DFT results

Q: What does PBE+rVV10L give for Y substituting for Mg in MgZn2O3 in I-4m2 (under -2.4% of biaxial strain in the (001) plane, 1 in 5) (remark: doubtful: it includes the strain energy of another functional's geometry)?
A: The substitution energy is -0.4 eV.

Task: estimate the WC result for a neutral vacancy on the Ta sublattice in NbTaTi2Si4 in Pmmm, No. 47 (32-atom cell, from the pure elements) (remark: doubtful: it includes the strain energy of another functional's geometry).
Answer: defect formation enthalpy ΔHf 2.0 eV

Q: What does r²SCAN give for NaLiMnTa3O8 in R3m, No. 160 (remark: doubtful: it includes the strain energy of another functional's geometry)?
A: The enthalpy of formation is -2.5 eV atom⁻¹.

Q: What does HSE03 give for Ba3ZrHf2O9 in P4/mmm, No. 123?
A: The computed maximum gap around the Fermi energy is 4.644 eV and the computed E_LUMO − E_HOMO is 4.644 eV.

Task: estimate the r²SCAN result for a substitutional Ge impurity in a sheet of P (1 in 32).
Answer: conduction band minimum below the vacuum level 5.2 eV

Q: What does r²SCAN give for a (100) film of GaAl2As3 (about 10 Å thick ({110} on the underlying cubic axes), with Sb for the outermost As)?
A: The computed bandgap is 0.6 eV.

Q: What does rev-vdW-DF2 give for Ga on the Sn site in herzenbergite (SnS) (12.5% Ga)?
A: The a-axis lattice constant is 11.29 angstrom, the lattice constant b is 3.965 angstrom, the lattice parameter c is 4.294 angstrom, the average of the 3 shortest interatomic distances from the doping site is 2.452 angstrom and the change in average atomic volume is -2.530 %.

Task: estimate the GGA-PBEsol result for 4H-Ge(0001) (20.0 Å film, hydrogen-capped).
Answer: VBM depth below vacuum 4.2 eV

Q: What does GGA-PBE give for Sc2InGaO6 in P-3m1, No. 164?
A: The computed maximum gap around the Fermi energy is 2.196 eV and the computed E_LUMO − E_HOMO is 2.196 eV.

Q: What does MACE-MPA-0 (machine-learned potential) give for YScInN3 in Imm2, No. 44?
A: The lowest ω_opt(Γ) (< 0 if imaginary) is 118.5 1/cm.

Task: estimate the r²SCAN result for MoSi2-type AlAu2(001) in I4/mmm, No. 139 (17.5 Å film) (remark: doubtful: it includes the strain energy of another functional's geometry).
Answer: specific surface energy 1.3 J m-2

Q: What does PBEsol+U give for corundum V2O3 (remark: doubtful)?
A: The N(E) within ~0.2 eV of EF is 0.097 states/eV per atom and the spin polarisation near the Fermi level is 100 %.